Computed values

We ran LAK on r2SCAN geometries on a Ga atom (bonded to 4 O at 1.83 to 1.90 Å) in melt-quenched amorphous InGaZnO$_{4}$ (quench rate 270 K/ps) (defect-free, quenched sample 5) (remark: such values missed their lab check; a learned potential made the glass) and found that its ⁷¹Ga quadrupole coupling constant (C_Q) is 21.4 MHz. When a Ga atom (bonded to 4 O; 3.19 Å from the defect) at an O vacancy (charge 0; the missing O was bonded to 3 Ga; nearest metals Ga at 1.4 Å, Ga at 1.5 Å, Ga at 2.3 Å, Ga at 3.2 Å and Ga at 3.6 Å) in am-Ga$_{2}$O$_{3}$ is calculated with HSE06 on r2SCAN geometries (remark: such values missed their lab check; a learned potential made the glass), the ⁷¹Ga quadrupole coupling constant (C_Q) is -10.5 MHz. When a Ga atom (bonded to 4 O; 2.44 Å from the defect) at interstitial H (charge -1; as a hydroxyl; nearest metals Ga at 2.4 Å, Ga at 2.4 Å, Ga at 2.6 Å, In at 2.9 Å and In at 3.1 Å) in a-InGaO (In:Ga = 1:1) is calculated with HSE06 on r2SCAN geometries (remark: such values missed their lab check; a learned potential made the glass; it may ionize in a larger cell; metals trap two of the electrons, and in HSE06 such forms are almost never as stable as charge +1; includes a lasting rearrangement of the glass), the ⁷¹Ga quadrupole coupling constant (C_Q) is -27.1 MHz.